- Pd2CuSn in P4/mmm, #123: r2SCAN nearest-neighbour bond length d(Pd–Cu) 2.77 Å, nearest-neighbour bond length d(Pd–Sn) 2.77 Å
- Hf4C2BiTe in P-6m2, #187: r2SCAN nearest-neighbour bond length d(Hf–C) 2.31 Å, nearest-neighbour bond length d(Hf–Te) 2.93 Å, nearest-neighbour bond length d(Hf–Bi) 3.08 Å
- FeSi2O6 in C2/c, #15: r²SCAN+U+rVV10 nearest-neighbour bond length d(Si–O) 1.61 Å, nearest-neighbour bond length d(Fe–O) 1.81 Å
- C16H24N6O6S2 in P-1, #2: r²SCAN+rVV10 nearest-neighbour bond length d(H–N) 1.01 Å, nearest-neighbour bond length d(C–H) 1.08 Å, nearest-neighbour bond length d(C–N) 1.33 Å, dNN(C–C) 1.38 Å, nearest-neighbour bond length d(O–S) 1.46 Å